Computed values

When a Se atom occupying an O lattice site in monoclinic hafnium(IV) oxide (charge +3, spin 1/2, on the O site with 3 Hf at a mean 2.08 Å, about C1 symmetry, nucleus: Se with 2 O at 1.93 to 1.98 Å and 3 Hf at 2.55 to 2.83 Å, part of the defect and with the most spin) is calculated with r²SCAN on HSE06 geometries (remark: this charge is never the stable one), the Voronoi spin population of the atom is 0.448 electrons. When F on C's site next to vanadium (V, which isn't a vacancy) on Si's site in 4H-SiC in P63mc (4H polytype, charge +2, spin 1, on the hexagonal site of C and the quasi-cubic site of Si, about C1 symmetry, nucleus: Si with 4 C at 1.86 to 1.89 Å, 3.09 Å from the atom with the most spin) is calculated with DD-PBE0 on HSE06 geometries, the Voronoi spin population of the atom is 0.009 electrons. When the Ga–Co complex (Ga_Si–Coᵢ) in diamond cubic elemental silicon in Fd-3m, cubic (charge 0, spin 1, about C3v symmetry, nucleus: Si with 4 Si at 2.35 to 2.36 Å, 4.52 Å from the atom with the most spin, mean of 3 alike) is calculated with PBEsol on HSE06 geometries, the Voronoi spin population of the atom is 0.008 electrons.